Compound; Symmetry; Functional; Remark; Mixing enthalpy with respect to Pm-3m CaAg and Pm-3m CaCd [meV atom⁻¹]
cubic Ca4Cd3Ag; Im-3m; r²SCAN+SOC; doubtful: it includes the strain energy of another functional's geometry; 13.21